First-principles data

According to DFT (r2SCAN), an O atom (bonded to 3 In; 1.81 Å from the defect) at interstitial H (charge +1; as a hydroxyl; nearest metals Ga at 2.4 Å, In at 2.5 Å, In at 2.7 Å, In at 2.9 Å and In at 3.0 Å) in amorphous InGaZnO4 (remark: such values missed their lab check; a learned potential made the glass) has a C_Q(¹⁷O) of 3.87 MHz and a η (EFG) of 0.25.

According to DFT (r2SCAN), an O atom (bonded to 1 Ga and 3 Zn; 3.85 Å from the defect) at an O vacancy (charge 0; the missing O was bonded to 1 In, 1 Ga and 2 Zn; nearest metals Ga at 1.7 Å, In at 1.8 Å, Zn at 1.9 Å, Zn at 2.8 Å and Zn at 2.9 Å) in non-crystalline In–Ga–Zn oxide with [In]:[Ga]:[Zn] = 5:1:6 (remark: such values missed their lab check; a learned potential made the glass) has a C_Q(¹⁷O) of 4.26 MHz and a η (EFG) of 0.46.

At the HSE06 on r2SCAN geometries level, an O atom (bonded to 2 In and 1 Ga; 3.00 Å from the defect) at interstitial H (charge -1; as a hydroxyl; nearest metals Zn at 2.6 Å, Ga at 2.6 Å, Ga at 2.7 Å, In at 3.3 Å and In at 3.3 Å) in non-crystalline In–Ga–Zn oxide with [In]:[Ga]:[Zn] = 1:3:2 (remark: such values missed their lab check; a learned potential made the glass; metals trap two of the electrons, and in HSE06 such forms are almost never as stable as charge +1) shows a C_Q(¹⁷O) of 5.42 MHz.

At the DFT (r2SCAN) level, an O atom (bonded to 1 In and 2 Zn; 3.54 Å from the defect) at an O vacancy (charge +2; the missing O was bonded to 1 In, 1 Ga and 2 Zn; nearest metals Zn at 2.6 Å, Zn at 2.9 Å, Ga at 3.1 Å, In at 3.1 Å and In at 3.4 Å) in amorphous In-Ga-Zn oxide (In:Ga:Zn = 3:1:2) (remark: such values missed their lab check; a learned potential made the glass; includes a lasting rearrangement of the glass) shows a C_Q(¹⁷O) of 3.52 MHz and a η (EFG) of 0.54.

At the LAK on r2SCAN geometries level, an O atom (bonded to 4 Zn; 3.51 Å from the defect) at an O vacancy holding one H (charge +1; as H on metal; the missing O was bonded to 4 Zn; nearest metals Zn at 1.7 Å, Zn at 2.1 Å, Zn at 2.8 Å, Zn at 3.2 Å and Zn at 3.6 Å) in amorphous Ga-Zn-O with Ga:Zn = 1:5 (remark: such values missed their lab check; a learned potential made the glass; includes a lasting rearrangement of the glass) shows a C_Q(¹⁷O) of -2.71 MHz.

At the LAK on r2SCAN geometries level, an O atom (bonded to 3 In and 1 Ga; 3.65 Å from the defect) at an O vacancy holding two H (charge +2; as one H on metal and a hydroxyl; the missing O was bonded to 3 In; nearest metals In at 2.1 Å, In at 2.5 Å, Zn at 2.8 Å, In at 2.9 Å and Zn at 3.4 Å) in non-crystalline In–Ga–Zn oxide with [In]:[Ga]:[Zn] = 4:2:3 (remark: such values missed their lab check; a learned potential made the glass) shows a C_Q(¹⁷O) of 1.25 MHz.

According to DFT (r2SCAN), an O atom (bonded to 2 In, 1 Ga and 1 Zn; 3.17 Å from the defect) at an O vacancy holding one H (charge -1; as H on metal; the missing O was bonded to 1 In, 1 Ga and 2 Zn; nearest metals In at 1.8 Å, Zn at 2.0 Å, Zn at 2.3 Å, Ga at 2.7 Å and Ga at 3.5 Å) in non-crystalline In–Ga–Zn oxide with [In]:[Ga]:[Zn] = 2:1:1 (remark: such values missed their lab check; a learned potential made the glass; it may ionize in a larger cell; metals trap two of the electrons, and in HSE06 such forms are almost never as stable as charge +1) has a C_Q(¹⁷O) of -1.48 MHz and a η (EFG) of 0.56.

According to HSE06 on r2SCAN geometries, an O atom (bonded to 4 In; 3.47 Å from the defect) at an O vacancy (charge +2; the missing O was bonded to 2 In and 2 Zn; nearest metals In at 2.0 Å, Zn at 2.3 Å, Zn at 2.3 Å, In at 3.0 Å and Zn at 3.4 Å) in non-crystalline In–Ga–Zn oxide with [In]:[Ga]:[Zn] = 3:1:1 (remark: such values missed their lab check; a learned potential made the glass; includes a lasting rearrangement of the glass) has a C_Q(¹⁷O) of -2.93 MHz.

According to DFT (r2SCAN), an O atom (bonded to 2 In and 1 Zn; to 1 In and 2 Zn without the defect; 1.62 Å from the defect) at interstitial H (charge -1; as a hydroxyl; nearest metals Zn at 2.4 Å, Zn at 2.7 Å, In at 2.7 Å, In at 2.7 Å and In at 2.8 Å) in non-crystalline In–Ga–Zn oxide with [In]:[Ga]:[Zn] = 1:3:6 (remark: such values missed their lab check; a learned potential made the glass; metals trap two of the electrons, and in HSE06 such forms are almost never as stable as charge +1; includes a lasting rearrangement of the glass; the sign means little, as η is near 1) has a C_Q(¹⁷O) of -3.80 MHz and a η (EFG) of 0.96.

At the LAK on r2SCAN geometries level, an O atom (bonded to 1 Ga and 3 Zn; 2.98 Å from the defect) at interstitial H (charge -1; as H on metal; nearest metals Ga at 1.6 Å, In at 2.2 Å, Zn at 2.5 Å, In at 3.4 Å and Ga at 3.5 Å) in amorphous In-Ga-Zn oxide (In:Ga:Zn = 1:1:4) (remark: such values missed their lab check; a learned potential made the glass; usually not the lowest form at this charge; includes a lasting rearrangement of the glass) shows a C_Q(¹⁷O) of 2.23 MHz.

At the DFT (r2SCAN) level, an O atom (bonded to 3 Ga; 3.14 Å from the defect) at interstitial H (charge +1; as a hydroxyl; nearest metals Ga at 2.5 Å, Ga at 2.5 Å, Ga at 2.7 Å, Ga at 2.8 Å and Ga at 3.1 Å) in amorphous In-Ga-O with In:Ga = 1:5 (remark: such values missed their lab check; a learned potential made the glass) shows a C_Q(¹⁷O) of 3.46 MHz and a η (EFG) of 0.40.

At the DFT (r2SCAN) level, an O atom (bonded to 2 Ga and 1 Zn; 3.05 Å from the defect) at interstitial H (charge -1; as a hydroxyl; nearest metals Ga at 2.4 Å, Ga at 2.5 Å, Ga at 2.9 Å, In at 3.1 Å and Ga at 3.3 Å) in non-crystalline In–Ga–Zn oxide with [In]:[Ga]:[Zn] = 1:4:1 (remark: such values missed their lab check; a learned potential made the glass; metals trap two of the electrons, and in HSE06 such forms are almost never as stable as charge +1) shows a C_Q(¹⁷O) of 5.97 MHz and a η (EFG) of 0.36.